Computed values

chalcopyrite LiInSe2 (space group I-42d), (110) surface by the study of adsorption in HSE06 (starting from r²SCAN+rVV10's structures) → adsorption energy of CO by HSE06 -0.26 eV
yttrium copper scandium telluride YCu2ScTe4 (space group P2/m), (1 0 0) slab by the study of adsorption in HSE06 (starting from r²SCAN's structures) → adsorption energy of CO by HSE06 -0.40 eV
Ti3Nb2MoB4 (space group Amm2), (122) surface by the study of adsorption in HSE06 (starting from r²SCAN's structures) → adsorption energy of CO by HSE06 -2.898 eV
zinc molybdenum oxide Zn3Mo2O9 (space group P21/m), (0 0 1) slab by the study of adsorption in HSE06 (starting from r²SCAN's structures) → adsorption energy of CO by HSE06 -0.36 eV